DFT results

Calculations on the breaking of the Si-O bond in a cluster model of SiO$_{2}$, SiF$_{3}$-OSi(OH)$_{3}$, on reaction with H$_{3}$PO$_{4}$ in the aqueous phase (with 2 extra explicit water molecules and 1 M etchant, via an associative route) with ωB97M-V/C-PCM//B3LYP-D4 (remark: this method missed its lab check) yield a relative Gibbs energy of the pre-reactive complex (25 °C, separated reactants as zero) of 13.0 kJ mol⁻¹, a G(TS1) − G(separated reactants) for Si–O formation at 25 °C of 14.2 kJ mol⁻¹, a relative free energy ΔG of the adduct IM1 at 25 °C (separated reactants taken as zero) of -2.3 kJ mol⁻¹, a ΔG$_{TS2}$ relative to the free reactants (Si-O bond forming, T = 25 °C) of 27.9 kJ mol⁻¹, a free energy of intermediate 2 (an adduct) with respect to the isolated reactants at 25 °C of 10.5 kJ mol⁻¹ and a Gibbs energy ΔG of transition state 3 (involving 2 hydrogen transfers) at 25 °C referenced to the reactants at infinite separation of 47.6 kJ mol⁻¹.